DFT results

Mg2Ni3Ga (space group P63/mmc) by r2SCAN meta-GGA -> absorption of a small sphere in water (400 to 700 nm) 21 μm²/μm³, absorption of a small sphere in water (700 to 1350 nm) 4.3 μm²/μm³
Sc3Zn2 (space group P4/mmm) by r2SCAN meta-GGA -> absorption of a small sphere in water (400 to 700 nm) 19 μm²/μm³, absorption of a small sphere in water (700 to 1350 nm) 7.4 μm²/μm³